crystal & functional & energy difference ΔE with respect to the starting configuration [eV] \\
\hline
Si: silicon with 3 B and 1 Ga added, and 3 Si removed, in charge state −1, structure b163b7 & PBEsol & -0.93 \\